compound	system	theory	remark	result
amorphous HfO2 with 6.7 OH per nm²	reaction C3H9Si* + H2O → C3H10OSi + H* at a full inhibitor layer of (diethylamino)trimethylsilane (bound by SiMe3(NEt2) + H* → SiC3H9* + C4H11N; 2.5 per nm²), 1.19 nm² cell, gas at 10 Pa	transition-state theory on r²SCAN+rVV10	this method missed its lab check on layers' densities and losses; one patch of a glass that a learned potential made; the loss may only thin the layer; with estimated vibrations	log10 of the net rate per site in s⁻¹ at 150 °C, ignoring competing reactions -13.7; log10 of the net rate per site in s⁻¹ at 250 °C, ignoring competing reactions -11.0; log10 of the net rate per site in s⁻¹ at 350 °C, ignoring competing reactions -9.1; log10 of the net rate per site in s⁻¹ at 450 °C, ignoring competing reactions -7.7
a-Si₃N₄ surface bearing 4.3 NH₂ groups and 4.3 NH groups per nm²	reaction N-[C2H6ClSi]* + Ru(EtCp)2 → N-Ru(EtCp)* + [C2H6ClSi]EtCp (Ru(EtCp)2 = bis(ethylcyclopentadienyl)ruthenium) at a full inhibitor layer of dichlorodimethylsilane (bound by SiMe2Cl2 + H* → SiC2H6Cl* + HCl; 2.6 per nm²), less one molecule per cell,, 1.16 nm² cell, gas at 10 Pa	transition-state theory on optB88-vdW//r²SCAN+rVV10	not checked against measurements; from a constrained structure, not a true saddle; its edge-sharing tetrahedra may be unusually reactive; one patch of a glass that a learned potential made; the final products' energy is unknown; the slab has a lower form; with estimated vibrations	log10 of the net rate per site in s⁻¹ at 150 °C, ignoring competing reactions -58.6; log10 of the net rate per site in s⁻¹ at 250 °C, ignoring competing reactions -47.7; log10 of the net rate per site in s⁻¹ at 350 °C, ignoring competing reactions -40.3
bare W(110) surface	reaction [C2H3O2]* + Hf(OiPr)4 → OiPr* + [C2H3O2]Hf(OiPr)3* (Hf(OiPr)4 = tetraisopropoxohafnium) at a full inhibitor layer of acetic acid (bound by AcOH → C2H3O2* + ½ H2; 7.4 per nm²), less one molecule per cell,, 1.48 nm² cell, gas at 10 Pa	transition-state theory on rev-vdW-DF2//r²SCAN+rVV10	not checked against measurements; from a constrained structure, not a true saddle; the final products' energy is unknown; with estimated vibrations	log10 of the net rate per site in s⁻¹ at 150 °C, ignoring competing reactions -54.6; log10 of the net rate per site in s⁻¹ at 250 °C, ignoring competing reactions -45.3; log10 of the net rate per site in s⁻¹ at 350 °C, ignoring competing reactions -38.9
a-SiO₂ with a Si-CH₃ coverage of 4.1 nm⁻²	reaction HfCp(NMe2)3 → Hf(C5H5)(NMe2)2* + NMe2* (opening one of the surface's Si-O bonds; HfCp(NMe2)3 = (cyclopentadienyl)tris(dimethylamido)hafnium), 1.45 nm² cell, gas at 10 Pa	transition-state theory on HSE06-D3(BJ)//r²SCAN+rVV10	r2SCAN+rVV10 missed its lab check on sticking probabilities; an unconfirmed saddle; may include the release of crowding strain; one patch of a glass that a learned potential made; the product can fall back, so it assumes a further step that takes 1 s; the slab may have a lower form; with estimated vibrations	log10 of the net rate per site in s⁻¹ at 150 °C, ignoring competing reactions -11.1; log10 of the net rate per site in s⁻¹ at 250 °C, ignoring competing reactions -12.1; log10 of the net rate per site in s⁻¹ at 350 °C, ignoring competing reactions -12.7; log10 of the net rate per site in s⁻¹ at 450 °C, ignoring competing reactions -13.1